With r²SCAN, we obtain for AlMgLiH6 [P42nm] an absolute value of the nuclear quadrupole coupling constant of magnesium of 2.80 MHz, a Mg NQR frequency ν_NQR (highest line) of 0.780 MHz, an EFG tensor eigenvalue Vzz for Al of -0.66 ×10²¹ V/m², an electric field gradient asymmetry η at the aluminum nucleus of 0.38, an absolute value of the nuclear quadrupole coupling constant of aluminum of 2.34 MHz and an Al NQR frequency ν_NQR (highest line) of 0.682 MHz.
With r²SCAN+rVV10, we obtain for BiSr3I3 [Pm-3m] an electron density-of-states effective mass of 1.0 m0, a conduction band effective density of states Nc at room temperature of 2.6e+19 cm⁻³, an E_CB2 − E_CB1 of 0.00 eV, a hole mass of 0.45 m0, a hole density-of-states effective mass of 0.86 m0 and a valence-band effective DOS at room temperature of 2e+19 cm⁻³.
Calculations on ZrPdF6 [Fm-3m] with r²SCAN yield a ΔE_hull of 46 meV atom⁻¹, a cohesive energy (E_coh) of 4.89 eV per atom and a theoretical density of 3.56 g/cm3.
Calculations on Sn2PbLi8 [R-3m] with r²SCAN yield an average Bader volume per Li atom of 4.0 Å³, an average Bader volume per Pb atom of 62.3 Å³ and an average Bader volume per Sn atom of 52.9 Å³.
With HSE06, we obtain for SnCeRb2Se4 [P2/m] a computed lowest direct bandgap of 0.80 eV, a computed band-gap energy (incl. SOC) of 0.74 eV and a computed smallest direct gap including spin–orbit coupling (SOC) of 0.74 eV.
With r²SCAN, we obtain for In6Mg5Sr [Cmmm] a nearest-neighbour Mg–In distance of 3.07 Å, a smallest magnesium–magnesium separation d_min of 3.08 Å and a nearest-neighbour Sr–In distance of 3.34 Å.
Calculations on PtMg2LaSi [I4mm] with r²SCAN yield a resistivity × MFP, worst axis of 17.8 ×10⁻¹⁶ Ω m².
Calculations on Ra2ScReO6 [Fm-3m] with r²SCAN yield a Bader partial charge averaged over Ra sites of 1.61 e, a Bader partial charge averaged over Sc sites of 2.06 e, a Bader partial charge averaged over Re sites of 2.51 e and a Bader partial charge averaged over O sites of -1.30 e.
With r²SCAN, we obtain for InCu6 [R-3] a reflectivity (450 nm) of 52 %, a reflectivity (550 nm) of 66 %, a reflectivity (633 nm) of 79 % and a reflectivity (650 nm) of 82 %.
With HSE06, we obtain for CsH3PO3F [P21/c] a computed VBM–CBM gap of 8.50 eV.
Calculations on IrMnHf2 [P4/mmm] with r²SCAN yield an interband part of Im ε(ω) at a photon energy of 0.5 eV of 17, an interband part of Im ε(ω) at a photon energy of 0.75 eV of 14, an interband part of Im ε(ω) at a photon energy of 1 eV of 16, an interband part of Im ε(ω) at a photon energy of 1.25 eV of 17, an interband part of Im ε(ω) at a photon energy of 1.5 eV of 16 and an interband part of Im ε(ω) at a photon energy of 2 eV of 25.
Calculations on MnGe2Te2F2 [P-4m2] with r²SCAN shifted to the HSE06 gap yield a computed onset–gap separation (E_onset − E_gap) of 1.34 eV, a lowest photon energy with direct absorption coefficient α_dir ≥ 10 μm⁻¹ of 2.11 eV, a direct absorption coefficient at 589 nm of 9.4 per μm and a theoretical maximum power conversion efficiency of a 0.5 μm thick solar cell from direct absorption of 5.0 %.
Calculations on Ga5Y2 [C2/m] with r²SCAN yield a volume of 20.1 Å^3/atom.
Calculations on AuCu2SiSe4 [I-42m] with r²SCAN yield an interband part of Im ε(ω) at a photon energy of 0.5 eV of 17, an interband part of Im ε(ω) at a photon energy of 0.75 eV of 11, an interband part of Im ε(ω) at a photon energy of 1 eV of 6.2, an interband part of Im ε(ω) at a photon energy of 1.25 eV of 3.1, an interband part of Im ε(ω) at a photon energy of 1.5 eV of 1.5 and an interband part of Im ε(ω) at a photon energy of 2 eV of 0.79.
With r²SCAN+rVV10, we obtain for SnY4SbTe2 [P2/m] an EFG tensor eigenvalue Vzz for Sn of 1.13 ×10²¹ V/m², an electric field gradient asymmetry η at the tin nucleus of 0.22, an EFG tensor eigenvalue Vzz for Sb of 1.92 ×10²¹ V/m², an electric field gradient asymmetry η at the antimony nucleus of 0.51, an absolute value of the nuclear quadrupole coupling constant of antimony of 25.2 MHz and a Sb NQR frequency ν_NQR (highest line) of 7.24 MHz.
Calculations on LiSrIn2Cl5 [Cmc21] with r²SCAN+rVV10 yield a computed lowest direct bandgap of 2.74 eV.
With r²SCAN+rVV10, we obtain for La5Sb4S [I4/m] an interband part of Im ε(ω) at a photon energy of 0.5 eV of 2.2, an interband part of Im ε(ω) at a photon energy of 0.75 eV of 0.92, an interband part of Im ε(ω) at a photon energy of 1 eV of 0.80, an interband part of Im ε(ω) at a photon energy of 1.25 eV of 3.3, an interband part of Im ε(ω) at a photon energy of 1.5 eV of 7.4 and an interband part of Im ε(ω) at a photon energy of 2 eV of 8.1.
With r²SCAN, we obtain for BiY2H3 [C2/m] an electron density-of-states effective mass of 0.80 m0, a conduction band effective density of states Nc at room temperature of 1.8e+19 cm⁻³, an E_CB2 − E_CB1 of 0.93 eV, a hole mass of 0.25 m0, a hole density-of-states effective mass of 0.41 m0 and a valence-band effective DOS at room temperature of 6.6e+18 cm⁻³.
With HSE06, we obtain for La4Sr3O9 [Cc] a computed lowest direct bandgap of 5.33 eV and a computed band-gap energy (incl. SOC) of 5.30 eV.
With r²SCAN+SOC, we obtain for ScCaNaCl6 [P-31c] a spin splitting of the valence band of 0.00 meV, a VB spin-splitting coefficient α of 0.00 eV Å, a magnitude of the conduction-band spin splitting of 0.00 meV and a conduction band spin splitting parameter αc of 0.00 eV Å.
With r²SCAN, we obtain for Al8SbAs7 [F-43m] an electron effective mass of 0.29 m0.
Calculations on Sn2CuCa [Cmcm] with r²SCAN yield a nearest-neighbour Cu–Sn distance of 2.51 Å and a nearest-neighbour Ca–Sn distance of 3.38 Å.
Calculations on CoTbSi [Pnma] with r²SCAN yield a shear elastic modulus of 63.8 GPa, a Young's modulus (Y) of 156 GPa, a Poisson ratio of 0.22, a theoretical density of 8.16 g/cm3, a bulk modulus under hydrostatic loading of 90.3 GPa and an A^U of 1.2.
With r²SCAN, we obtain for V4SnC2As [P-6m2] (remark: metallic, and in good metals electrons carry most of the heat) a B/G of 1.78, a longitudinal speed of sound of 6.54 km/s, a transverse wave speed cT of 3.70 km/s, a Debye-averaged speed of sound of 4.12 km/s, a Debye temperature (ΘD) of 526 K and an amorphous limit of the lattice thermal conductivity of 1.4 W/(m K).